Calculated properties

Crystal & Symmetry & Functional & Bulk modulus B [GPa] \\
\hline
Fe$_{2}$O$_{3}$·5H$_{2}$O & No. 5 & r2SCAN+U+rVV10 & 39 \\
2H-Ge$_{0.5}$Si$_{0.5}$ & - & r2SCAN+rVV10 & 86 \\
Tl$_{2}$Hg$_{3}$Te$_{4}$ & No. 15 & PBEsol & 25 \\
NbVSiO$_{5}$ & No. 15 & r2SCAN+U & 177 \\
Ba$_{2}$Fe$_{2}$O$_{5}$ & No. 1 & r2SCAN & 91 \\
LaZnPO & No. 129 & r2SCAN & 80 \\
orthorhombic Fe$_{3}$B & - & r2SCAN & 210 \\
Mn3Si & Pm-3m & r2SCAN & 140 \\
YV6S8 & R-3 & PBEsol & 102 \\
CoIn & No. 191 & r2SCAN & 101 \\
AgZn$_{2}$InSe$_{4}$ & No. 82 & r2SCAN+rVV10 & 61 \\
Se$_{2}$S & No. 5 & r2SCAN+rVV10 & 19 \\